First-principles data

baddeleyite-type HfO2, point defect B(Hf), charge 0, spin 1/2, about C1 symmetry, nucleus: Hf with 7 O at 2.03 to 2.23 Å, 2.23 Å from the atom with the most spin / r2SCAN on HSE06 geometries (remark: the isotropic part lacks core polarization) / isotropic ¹⁷⁷Hf hyperfine coupling a -11.1 MHz / axial ¹⁷⁷Hf hyperfine coupling b (A∥ = a + 2b) -0.68 MHz